Calculated properties

[r²SCAN] Zr6RhPd2 in I4/mcm, no. 140: B0 = 133 GPa